Simulation summary

formula  symmetry  functional  largest linear electro-optic coefficient [pm/V]  largest EO figure of merit n³r [pm/V]  largest n³r divided by the dielectric constant along the field [pm/V]
trigonal InGa3N4  P3m1  r²SCAN  1.39  20.9  1.92
Sr2ZnP2  Cmc21  r²SCAN and r²SCAN+rVV10  0.88  21.5  1.19
Sr2BiGaS5  Cmc21  r²SCAN and r²SCAN+rVV10  3.66  57.4  2.72
Zn5SeS4  P3m1  r²SCAN  2.03  27.0  3.02